r²SCAN run on RhEuTeO6 [P-31c] finished: n(Eu 5d) per atom summed over filled states = 1.0, europium 5d band centre (filled states only, Fermi level at zero) = -4.33 eV, n(Eu 4f) per atom summed over filled states = 6.3, europium 4f band centre (filled states only, Fermi level at zero) = -1.04 eV, n(Rh 4d) per atom summed over filled states = 7.2, rhodium 4d band centre (filled states only, Fermi level at zero) = -2.39 eV
r²SCAN run on L21 HfCo2Si finished: n(Co 3d) per atom summed over filled states = 7.9, cobalt 3d band centre (filled states only, Fermi level at zero) = -2.28 eV, n(Hf 5d) per atom summed over filled states = 3.4, hafnium 5d band centre (filled states only, Fermi level at zero) = -3.32 eV, n(Si 3p) per atom summed over filled states = 3.1, silicon 3p band centre (filled states only, Fermi level at zero) = -4.33 eV